First-principles data

Crystal & Symmetry & Functional & net magnetization [μB per atom] \\
\hline
tetragonal Np3Ba4S10 & I4/mmm & r²SCAN+rVV10 & 0.00 \\
triclinic HgCuF3 & P-1 & r2SCAN meta-GGA & 0.00 \\
tetragonal Al2ZnMn & I-4m2 & r2SCAN meta-GGA & 0.00 \\
monoclinic Np3MgTl2O12 & C2/m & r2SCAN meta-GGA & 0.06 \\